At the r²SCAN level, Cd substituting for Mg in Mg2Pt9Sb (P4/mmm) (1 in 8) shows a substitution energy E_sub of 1.60 eV.

At the PBEsol level, palladium incorporated on the gallium sublattice in alpha-Ga₂O₃ (substituted fraction x = 1/16) shows a substitution energy E_sub of 4.71 eV.

At the WC level, lithium incorporated on the copper sublattice (site 3 of 3) in Sr₂LaCu₉ (C2/m) (substituted fraction x = 1/27) (remark: doubtful: it includes the strain energy of another functional's geometry) shows a substitution energy E_sub of 0.23 eV.

At the HSE06 level, Ge substituting for Sb (8-fold site) in BaCaZnSb2 (Cmc21) (1 in 12) (remark: doubtful: the run may have ended in a false, metastable or unconverged electronic or spin state) shows a substitution energy E_sub of 1.59 eV.

According to PBEsol, aluminum incorporated on the indium sublattice (site 2 of 2) in Ti₄AuIn₃ (P4/mmm) (substituted fraction x = 1/12) has a substitution energy E_sub of -0.26 eV.

At the LDA level, sulfur incorporated on the arsenic sublattice (next to 4 Ga) in Ga₅Al₃N₆As₂ (P3m1) (substituted fraction x = 1/6) (remark: doubtful: it includes the strain energy of another functional's geometry) shows a substitution energy E_sub of -2.63 eV.

According to MACE-MPA-0 (machine-learned potential), W substituting for Y in AlB2-type YB2 (P6/mmm) (1 in 18) has a substitution energy E_sub of 0.84 eV.

According to MACE-MPA-0 (machine-learned potential), manganese incorporated on the copper sublattice in MgHfNiCu (F4̄3m) (substituted fraction x = 1/8) has a substitution energy E_sub of 0.53 eV.

According to r²SCAN, scandium incorporated on the nickel sublattice in NiSi₂ (Fm3̄m) (substituted fraction x = 1/8) has a substitution energy E_sub of 2.72 eV.

At the SevenNet-l3i5+D3(BJ) (machine-learned potential) level, zinc incorporated on the cadmium sublattice (site 5 of 6) in Cd₆Se₅Te (Pm) (substituted fraction x = 1/12) shows a substitution energy E_sub of -0.10 eV.

At the LDA level, silicon incorporated on the gallium sublattice in AuCu₂GaTe₄ (I4̄2m) (substituted fraction x = 1/4) (remark: doubtful: it includes the strain energy of another functional's geometry) shows a substitution energy E_sub of 0.57 eV.

According to r²SCAN, copper incorporated on the silver sublattice (site 2 of 2) in Ag₃SnSe₄ (I4̄2m) (substituted fraction x = 1/12) has a substitution energy E_sub of -0.30 eV.

At the r²SCAN level, silver incorporated on the lead sublattice in B1 PbS (substituted fraction x = 1/16) (remark: doubtful: it includes the strain energy of another functional's geometry) shows a substitution energy E_sub of 1.47 eV.

At the r²SCAN level, tantalum incorporated on the zirconium sublattice (site 2 of 3) in Zr₂S₃ (P3̄1c) (substituted fraction x = 1/16) shows a substitution energy E_sub of 2.11 eV.

At the SCAN+rVV10 level, bismuth incorporated on the tellurium sublattice (next to 3 Au, 1 Sb and 2 Sn) in AuSnSbTe₃ (P2₁/m) (substituted fraction x = 1/12) (remark: doubtful: it includes the strain energy of another functional's geometry) shows a substitution energy E_sub of 0.50 eV.

According to PBEsol, Cr substituting for Sb (3-fold site) in Sb2AsS2 (C2/m) (1 in 12) (remark: doubtful: it includes the strain energy of another functional's geometry) has a substitution energy E_sub of 0.59 eV.